{"compound": "amorphous ternary oxide containing indium and gallium in a mole ratio of 1 to 2", "system": "O atom (bonded to 2 In and 2 Ga; 2.64 Å from the defect) at an O vacancy holding one H (charge +1; as H on metal; the missing O was bonded to 3 Ga; nearest metals Ga at 1.9 Å, Ga at 2.3 Å, Ga at 2.7 Å, Ga at 2.9 Å and Ga at 2.9 Å)", "method": "r2SCAN meta-GGA", "remark": "such values missed their lab check; a learned potential made the glass", "NQCC C_Q for ¹⁷O [MHz]": -1.54, "EFG asymmetry parameter η": 0.53}
{"compound": "Al_Ga near the Al₂O₃/GaN(0001) interface", "system": "3.5-Å depth in GaN relative to interface 1, (0001) (Ga-polar) GaN face adjoining Al₂O₃, bonded to 4 N atoms", "method": "r2SCAN meta-GGA", "remark": "one site in one model; shallow levels aren't counted", "stable charge state for EF from EV to EC in GaN [e]": 0.00}
{"compound": "the aqueous cleavage of the Si-C bond of Si(OH)2F-CH3 (a cluster model of a low-k organosilicate) by water (helped by NH3)", "system": "3 further explicit waters, etchant at 1 mol/L, associative path", "method": "B3LYP-D4/C-PCM", "remark": "this method missed its lab check", "ΔG at 25 °C from the lower to the upper of the two points defining the ωB97M-V barrier [kJ mol⁻¹]": 167.6}
{"compound": "monoclinic ZrO2", "space_group": "P21/c", "system": "Li on Zr's site, charge -3, C1 symmetry, atom: the defect's Li, with 4 O as neighbours", "method": "RPBE at r2SCAN's lattice", "Einstein wavenumber ν̃_E in the stiffest direction with the remaining atoms held fixed [cm-1]": 367}
{"compound": "2H-CdS (P6₃mc) with Br substituting for 1.39% of the S, 2.8×10²⁰ cm⁻³", "system": "regular array of uncharged dopant atoms, r2SCAN+rVV10-optimized cell of the undoped host, spin-orbit effects omitted", "method": "TASK on r2SCAN geometries", "remark": "not checked against measurements", "εF − εc for rigid undoped-host bands at matched electron concentration [eV]": 0.571, "rigid-band density of states at the Fermi level of the undoped host at the same electron concentration [per eV per cm³]": 8.9e+20}
{"compound": "SiH₂I₂ on MnP-type RhSi(011) (axes b < a < c), Si termination, precovered with 8.8 Cl per nm²", "system": "1.58 nm² surface supercell", "method": "r2SCAN+rVV10//rev-vdW-DF2", "remark": "the same calculation in rev-vdW-DF2 missed its lab check on clean surfaces; an adsorbed state may be short-lived; it may split as it lands; it binds differently on the clean surface", "adsorption energy relative to that on the clean surface (positive = destabilized) [eV]": 0.07}
{"compound": "amorphous ternary oxide containing indium and zinc in a mole ratio of 2 to 1", "system": "O atom (bonded to 4 In; 3.79 Å from the defect) at interstitial H (charge -1; as H on metal; nearest metals In at 1.8 Å, In at 2.1 Å, In at 2.4 Å, Zn at 3.0 Å and Zn at 3.1 Å)", "method": "r2SCAN meta-GGA", "remark": "not checked against measurements; a learned potential made the glass; usually not the lowest form at this charge; without the cell's charged background, about 0.2 eV higher per unit of positive charge; with the core hole its sign may differ", "O 1s BE shift (initial state only) vs. mean O BE of the defect-free film [eV]": -0.45, "initial-state contribution to the O 1s binding energy shift, referenced to the same atom with no defect present [eV]": 0.03}
{"compound": "TaC (tantalum carbide)", "space_group": "Fm3̄m", "system": "vacancy-assisted lanthanum migration, Ta-site substitutional–vacancy pair, vacancy also on the Ta site", "method": "r2SCAN meta-GGA", "remark": "not checked against measurements; activation energies built on it missed their lab check", "migration energy for three-dimensional diffusion [eV]": 4.82, "E_saddle,max (solute hops) − E_min (solute–vacancy pair) [eV]": 2.87}
{"compound": "4H-SiC (112̄0), clean", "system": "Si atom (in C2H6ClSi; bonded to 2 C and Cl, and to C of the surface) of reacted SiMe3Cl (split into C2H6ClSi (on C and Si) and CH3 (on Si)), adsorption density 0.93 nm⁻²", "method": "PBEsol ΔSCF on r2SCAN+rVV10 geometries", "remark": "not checked against measurements; other products may be lower", "ΔEB(Si 2p3/2) relative to Si bound to one Cl and 3 C in gaseous (CH3)3SiCl [eV]": 0.09}
{"compound": "beta-gallium oxide", "space_group": "C2/m", "system": "(v_Ga–Mg_Ga) defect complex, Ga sites: CN = 4 to O, d_avg = 1.84 Å, and CN = 6 to O, d_avg = 2.00 Å, M = 2 μB (q = -2), 1 μB (q = -3), metastable at q = -2", "method": "r2SCAN meta-GGA", "remark": "the pair isn't bound at some charges; an unsure charge correction; its two charges lie on unlike sites; such energies were too low in their lab check", "vertical PL energy, conduction band electron captured by the defect at q = -2 [eV]": 0.87, "vertical excitation energy from the defect level to the CBM, initial charge state -3 [eV]": 2.52}
{"compound": "surface reaction Si₂H₆(a) → SiH₃SiH₂(a) + H(a) on the Si termination of TiSi(210) (unit cell axes b < c < a)", "method": "harmonic transition-state theory on r2SCAN+rVV10//rev-vdW-DF2", "remark": "the same calculation in rev-vdW-DF2 missed its lab check on barriers; the barrier may be far too high, as the path may not begin at the reactant's lowest pose; no saddle, as the path falls straight to the products", "300 °C reverse rate constant per site at unit coverages, log10(k/s⁻¹)": 7.2}
{"compound": "gaseous HfCl(NH2)2", "system": "name: diamidochlorohafnium", "method": "G0W0@ωB97X-D3(BJ)//ωB97X-D3(BJ)", "remark": "not checked against measurements", "electron binding energy of occupied level 1, numbered downward from the highest with degenerate levels taken together [eV]": 6.5, "electron binding energy of occupied level 2, numbered downward from the highest with degenerate levels taken together [eV]": 10.1, "electron binding energy of occupied level 3, numbered downward from the highest with degenerate levels taken together [eV]": 11.6, "electron binding energy of occupied level 4, numbered downward from the highest with degenerate levels taken together [eV]": 12.3, "electron binding energy of occupied level 5, numbered downward from the highest with degenerate levels taken together [eV]": 13.2, "electron binding energy of occupied level 6, numbered downward from the highest with degenerate levels taken together [eV]": 13.9}
{"compound": "reaction Ni(iPr-amd)* → Ni* + iPr-amd* on Al-terminated Ni2Al3(10-11)", "system": "iPr-amd: N,N'-diisopropylacetamidinate", "method": "harmonic transition-state theory on RPBE//rev-vdW-DF2", "log10 of the forward rate coefficient in s⁻¹ at 200 °C": 3.8, "log10 of the forward rate coefficient in s⁻¹ at 300 °C": 5.4, "log10 of the forward rate coefficient in s⁻¹ at 400 °C": 6.5, "300 °C reverse rate constant per site at unit coverages, log10(k/s⁻¹)": 2.0}
{"compound": "InGaZnO₄ (IGZO)", "space_group": "P2/m", "system": "Mn_Ga defect, Ga and Zn ordered in rows, charge -1, spin 5/2, about Cs symmetry, nucleus: O with 2 Zn at 1.93 Å, 1 Ga at 2.01 Å and 1 Mn at 2.06 Å, 2.06 Å from the atom with the most spin", "method": "HSE06 hybrid DFT", "PAW-sphere p spin population of the atom [electrons]": 0.031}
{"compound": "OH-terminated SiO₂(101) (α-cristobalite, single silanols, 4.9 OH nm⁻²)", "system": "etch step (*O)3Si(NH2) + HCl(g) → (*O)3SiCl + NH3(g) (HCl replacing NH2), 1.63 nm² supercell", "method": "transition-state theory on rev-vdW-DF2//r2SCAN+rVV10", "remark": "r2SCAN+rVV10 missed its lab check on barriers; a higher saddle may lie on the way; the saddle covers only a later part of the step", "log10 reaction rate (s⁻¹ per free site, from gas, 1 Torr, 250 °C)": 1.4, "log10 reaction rate (s⁻¹ per free site, from gas, 1 Torr, 600 °C)": 1.9, "log10 of the rate constant in s⁻¹ for passage from the adsorbed state through the TS at 25 °C": -0.2, "log10 of the rate constant in s⁻¹ for passage from the adsorbed state through the TS at 250 °C": 5.7, "log10 of the rate constant in s⁻¹ for passage from the adsorbed state through the TS at 600 °C": 8.8}
{"compound": "loss of H⁺ from the neutral complex [NbO(C₂H₃O₂)(OH)₂(H₂O)₂] to give [NbO(C₂H₃O₂)(OH)₃(H₂O)]⁻ in water", "system": "ligand, in any protonation state: acetate", "method": "r2SCAN-D4/SMD//B3LYP-D4 with 12 explicit outer waters", "remark": "the same calculation in ωB97M-V/SMD missed its lab check; the method's mean absolute error on like measurements is 2.6 log units", "negative base-10 logarithm of the acid dissociation constant at 25 °C": 3.1}
{"compound": "amorphous Hf₂Si₂O₅N₂ network", "system": "reaction Hf-O + NH3 → Hf-NH2 + H-O of one molecule with one Hf-O bond, for cleavage of one 2.02 Å bond selected for a low transition-state energy, where the attacked Hf has 6 O neighbors and the departing O has 2 Hf neighbors, with an Hf–O–Hf angle of 104°", "method": "rev-vdW-DF2 on r2SCAN+rVV10 geometries", "remark": "not checked against measurements; a learned potential made the glass; other bonds change too; the search is unsure in glasses with a metal; includes a lasting rearrangement of the glass", "reactant complex energy with respect to the isolated molecule and the empty glass [eV]": -0.25}
{"compound": "Mn in fcc Cu (at the Σ7 (321)[1̄11] STGB)", "system": "sitting substitutionally on Cu positions, solute excess counted as 1.05 solute atoms per nm²", "method": "LDA + Landauer transport", "remark": "the same calculation in r2SCAN missed its lab check on pure metals' clean boundaries; the functionals differ widely on the added resistance; what a magnetic solute adds depends strongly on the functional; may not be converged", "specific resistance, ↑ spin channel only [fΩ m²]": 0.310, "spin-down specific resistance [fΩ m²]": 0.413}
{"compound": "ordered Hf₀.₅Zr₀.₅O₂", "space_group": "Pc", "system": "(v_O–Al_Zr) defect complex, polar orthorhombic phase, Hf and Zr in alternate (001) planes, charge 0, spin 1/2, on the O site with 2 Hf and 2 Zr at a mean 2.19 Å, about C1 symmetry, nucleus: Hf with 6 O at 2.03 to 2.23 Å, 3.52 Å from the atom with the most spin", "method": "DD-PBE0 on HSE06 geometries", "remark": "hardly checked against measurements for such a metal; the isotropic part lacks core polarization", "¹⁷⁷Hf Fermi contact hyperfine interaction [MHz]": 83.8, "¹⁷⁷Hf anisotropic hyperfine parameter b (A∥ = a + 2b) [MHz]": 10.3}
{"compound": "the reaction H2O2* → OOH* + H* on Ir(111) precovered with 2.9 CH2CHCH2 per nm²", "system": "1.03 nm² cell", "method": "r2SCAN+rVV10//rev-vdW-DF2", "remark": "not checked against measurements; an adsorbed state may be short-lived", "ΔEr (each adsorbed species calculated separately) [eV]": -0.31}
{"compound": "amorphous ternary oxide containing gallium and zinc in a mole ratio of 1 to 5", "system": "Zn atom (bonded to 4 O at 1.95 to 2.03 Å), sample 5, generated by quenching, no defect introduced", "method": "HSE06 on r2SCAN geometries", "remark": "such values missed their lab check; a learned potential made the glass", "⁶⁷Zn quadrupolar coupling constant C_Q [MHz]": 32.1}
{"compound": "SiH₂Cl₂* → SiH₂Cl* + Cl* on NiSi₂(111), Si-terminated, 5.2 CH₂CHCH₂ nm⁻² precoverage", "system": "1.15 nm² surface supercell", "method": "rev-vdW-DF2", "remark": "this method missed its lab check on clean surfaces' barriers; the layer has a lower arrangement that the search missed; the surface itself rearranges; the layer rearranges into a higher form than its reference, and a lower one may exist; the search may have missed a lower arrangement of the layer; the barrier may be too low, as DFT didn't follow the whole path", "energy of the activated complex relative to the reactant in the gas phase [eV]": 1.25}
{"compound": "amorphous ternary oxide containing indium and zinc in a mole ratio of 1 to 5", "system": "Zn atom (bonded to 3 O; 3.75 Å from the defect) at an O vacancy (charge +2; the missing O was bonded to 4 Zn; nearest metals Zn at 2.1 Å, Zn at 2.4 Å, Zn at 2.5 Å, Zn at 3.1 Å and Zn at 3.2 Å)", "method": "LAK on r2SCAN geometries", "remark": "such values missed their lab check; a learned potential made the glass; includes a lasting rearrangement of the glass", "⁶⁷Zn quadrupolar coupling constant C_Q [MHz]": 52.9}
{"compound": "porous organosilicate glass (SiCOH) with two methyl groups to three Si (modelled as Si27C18O45H54)", "system": "reaction Si-CH3 + HBr → Si-Br + CH4 of one molecule with one Si-CH3 bond, at one 1.84 Å bond picked for a low transition state, with the attacked Si bonded to 3 O and 1 C, and the leaving C to 3 H and 1 Si at angles of 111°, 111° and 112° to the bond", "method": "transition-state theory on r2SCAN+rVV10", "remark": "not checked against measurements; the glass is a bond-switching model; no tunnelling or back reaction", "log10(A/s⁻¹) at 900 °C (ZPE term included in A)": 12.0}
{"compound": "reaction Ru(dmbd)(CO)₃* → Ru(CO)₃* + dmbd* on Ru(0001) precovered with 7.5 CO per nm²", "system": "1.59 nm² cell, dmbd: 2,3-dimethylbutadiene", "method": "RPBE//rev-vdW-DF2", "remark": "the clean surface's value is doubtful; DFT didn't follow the whole path; an earlier saddle may be higher", "ΔEa,app (covered − clean), with gas-phase reference states [eV]": 4.24}
{"compound": "amorphous oxide with a metal composition of In:Ga:Zn = 3:1:1", "system": "In atom (neighbours O at 2.06, 2.09, 2.10, 2.12 and 2.18 Å; nearest metal In at 3.19 Å; 2.17 Å from the defect) at an O vacancy with one H 2.9 Å away (charge 0; as H on metal; the missing O was bonded to 2 In, 1 Ga and 1 Zn; the metals nearest to the vacant site are Ga at 1.6 Å, In at 2.2 Å, In at 2.3 Å, Zn at 2.4 Å and Ga at 3.2 Å)", "method": "r2SCAN meta-GGA", "remark": "not checked against measurements; a learned potential made the glass; the structure isn't a minimum in HSE06; it may ionize in a larger cell; this method's Ga and In couplings were 30 to 70% too small in two measured radicals; the isotropic part lacks core polarization; this form is never the stable one in HSE06", "¹¹⁵In isotropic hyperfine coupling constant [MHz]": 77.8, "¹¹⁵In hyperfine coupling tensor principal component (smallest in magnitude) [MHz]": 71.2, "¹¹⁵In A-tensor principal value (middle by absolute value) [MHz]": 73.2, "principal hyperfine parameter Aii of ¹¹⁵In (largest in magnitude) [MHz]": 89.1}
{"compound": "amorphous In-Ga-Zn oxide (In:Ga:Zn = 1:1:4)", "system": "O atom (bonded to 2 In and 2 Zn; 3.32 Å from the defect) at an O vacancy holding two H (charge 0; as two H on metals; the missing O was bonded to 2 In and 2 Zn; nearest metals In at 2.0 Å, Zn at 2.1 Å, Zn at 2.2 Å, In at 2.9 Å and Ga at 3.1 Å)", "method": "LAK on r2SCAN geometries", "remark": "such values missed their lab check; a learned potential made the glass", "NQCC C_Q for ¹⁷O [MHz]": 2.65}
{"compound": "Nb at the coincidence interface of Ir(111) with Ti-terminated TiN(111)", "system": "one solute atom per 1.02 nm², matched at 16:13 surface cells, rotated by 13.9°, TiN strained by 0.8% and 0.8%", "method": "r2SCAN meta-GGA", "remark": "this method missed its lab check; an idealized interface, with no sites tried inside the TiN; the conductor would break within itself first", "solute-induced change in the work of separation per solute atom in the Rice-Wang model, solute on the TiN side after fracture (negative = embrittling) [eV]": 3.40, "areal change in work of separation caused by the solute (negative if embrittling), solute on the TiN fracture surface [J/m^2]": 0.53}
{"compound": "clean Mo(110)", "system": "surface Mo atom (bonded to 10 Mo, and to 2 C and Co of the adsorbate; 0.2 Å below the adsorbate-free surface's top heavy atom) beside intact adsorbed Co(CO)3(NO), adsorption density 0.89 nm⁻²", "method": "r2SCAN on r2SCAN+rVV10 geometries", "Bader charge on Mo in the ground state [e]": 0.31, "atoms-in-molecules (AIM) charge on Mo with the core vacancy present and its charge counted [e]": -0.17}
{"compound": "the gas-phase oxidative addition Pt(CH3)2(CO) + GeH4 → PtH(GeH3)(CH3)2(CO)", "method": "collision-limit rate theory on r2SCAN-D4//ωB97X-D3(BJ)", "remark": "the same calculation in ωB97M-V missed its lab check on rates; no saddle was found, and the real rate may be far lower; a species has a lower, rearranged form; may be far slower at low pressure; the bond is only partly broken in the product", "upper bound on log10(k∞/cm³ molecule⁻¹ s⁻¹) at 100 °C": -9.5, "upper bound on log10(k∞/cm³ molecule⁻¹ s⁻¹) at 200 °C": -9.5, "upper bound on log10(k∞/cm³ molecule⁻¹ s⁻¹) at 300 °C": -9.4, "upper bound on log10(k∞/cm³ molecule⁻¹ s⁻¹) at 400 °C": -9.4}
{"compound": "hydroxylated m-HfO₂ (001) facet with 7.6 bridging OH groups per nm²", "system": "ordered monolayer of the silanetriol C10H7F17O3Si (O-H* + R-Si(OH)3 → O-Si(OH)2R* + H2O, R = 1H,1H,2H,2H-perfluorodecyl), areal density 2.53 nm⁻², 2-molecule supercell", "method": "BEEF-vdW on rev-vdW-DF2 geometries", "remark": "this kind of calculation missed its lab check; such changes were mostly too negative; the silanes aren't cross-linked", "vacuum level shift ΔE_vac on coating, excluding band bending [eV]": 0.47}
{"compound": "amorphous Ga-Zn oxide (Ga:Zn = 1:1)", "system": "O atom (neighbours Ga at 1.83 Å (which has 4 O), Ga at 1.86 Å (4 O), Zn at 1.94 Å (4 O)), defect-free, quenched sample 4, 1 eV broadening, energy scale calibrated to ZnO's measured peak", "method": "r2SCAN with a full core hole", "remark": "not checked against measurements; a learned potential made the glass", "O K-edge XANES peak height (absolute cross section, peak 1 of 2) [Mb]": 1.01, "σ_abs at O K-edge peak 2 of 2 [Mb]": 1.07}